First-principles data

VPt (P4/mmm) | r2SCAN (remark: without LO-TO splitting) | highest optical phonon frequency at Γ 231 1/cm